DFT results

compound	system	method	remark	result
a-SiO_x with x = 1.5 (simulation cell: Si44O66)	reaction Si-O + HCl → Si-Cl + H-O of one molecule with one Si-O bond, at one Si–O bond (1.66 Å) chosen for its low-lying transition state, where the attacked Si has 3 O and 1 Si neighbors and the leaving O has 2 Si neighbors and a bond angle of 121°	PBE0-D3(BJ) on r2SCAN+rVV10 geometries	the glass is a bond-switching model	theoretical E_g(Γ) before the molecule arrives 4.65 eV; theoretical cell bandgap at the Γ point with the molecule adjacent, prior to reaction 4.67 eV; theoretical Γ-point band gap of the product supercell 4.55 eV
Hf2Si2O5N2 in non-crystalline form	reaction Hf-O + NH3 → Hf-NH2 + H-O of one molecule with one Hf-O bond, local environment of one bond selected as typical: 2.03 Å long, 5 O and 1 N on the attacked Hf, 1 Si and 2 Hf on the outgoing O, whose other bonds lie at 84° and 131° to it	PBE0-D3(BJ) on r2SCAN+rVV10 geometries	a learned potential made the glass; the attacked bond doesn't fully break	theoretical E_g (Γ point, TS) 5.23 eV; theoretical Γ-point band gap of the product supercell 5.23 eV
GeSe2 in non-crystalline form	reaction Se-Se + HCl → Se-Cl + H-Se of one molecule with one Se-Se bond, at one 2.44 Å bond picked as typical, with the attacked Se bonded to 1 Ge and 1 Se, and the leaving Se to 1 Ge and 1 Se at an angle of 93° to the bond	r2SCAN+rVV10	a learned potential made the glass	theoretical E_g(Γ) before the molecule arrives 1.28 eV; theoretical cell bandgap at the Γ point with the molecule adjacent, prior to reaction 1.27 eV; theoretical Γ-point band gap of the product supercell 1.28 eV
B/P co-doped amorphous silica (3 B and 2 P per 14 Si, Si28B6P4O75 supercell)	reaction B-O + H2S → B-SH + H-O of one molecule with one B-O bond, one typical scissile bond of 1.36 Å, first coordination shell of the attacked B: 3 O, of the leaving O: 1 B and 1 Si subtending 137°	PBE0-D3(BJ) on r2SCAN+rVV10 geometries	the glass is a bond-switching model; the attacked bond doesn't fully break	theoretical E_g (Γ point, TS) 6.74 eV; theoretical Γ-point band gap of the product supercell 6.22 eV